* monoclinic ZrO₂ (space group P2₁/c), Au_Zr center: r²SCAN with HSE06 band edges (remark: a charge may not be stable; such peaks were too low in GaN) free-to-bound emission peak (radiative hole capture, initial q = -2) 2.26 eV
* GeAsSe (space group Pnna), I_Se center: r²SCAN+rVV10 with HSE06 band edges (remark: such peaks were too low in GaN; this method missed its lab check on levels) free-to-bound emission peak (radiative hole capture, initial q = -1) 1.20 eV
* argutite (GeO<sub>2</sub>), cerium-on-germanium substitution: r²SCAN with HSE06 band edges + a polaron self-interaction correction (remark: such peaks were too low in GaN; not checked against measurements) emission peak energy for radiative electron capture in charge state +1 2.33 eV
* rhombohedral NbLiO₃ (space group R3c), Ruᵢ center: r²SCAN with HSE06 band edges (remark: a lower state may be missing; an unsure finite-size correction; a charge may not be stable; the guest may have taken a host atom's site; such peaks were too low in GaN) free-to-bound emission peak (radiative hole capture, initial q = +3) 1.74 eV
* hexagonal La2O3 (space group P-3m1), B on O's site, on the 1a site with 6 La + 6 O neighbours at a mean 2.94 Å: r²SCAN with HSE06 band edges (remark: such peaks were too low in GaN) free-to-bound emission peak (radiative hole capture, initial q = +1) 2.38 eV
* B-Ta₂O₅ (space group C2/c), Zr_Ta center: r²SCAN with HSE06 band edges + a polaron self-interaction correction (remark: a charge may not be stable; such peaks were too low in GaN; this method missed its lab check on levels) emission peak energy for radiative electron capture in charge state 0 2.72 eV
* diamond cubic Si, Feᵢ center: r²SCAN with HSE06 band edges (remark: a lower state may be missing; such peaks were too low in GaN) emission peak energy for radiative electron capture in charge state +1 0.63 eV
* Al₂MgO₄ spinel, As_Mg center: r²SCAN with HSE06 band edges (remark: an unsure finite-size correction; such peaks were too low in GaN) emission peak energy for radiative electron capture in charge state +3 2.10 eV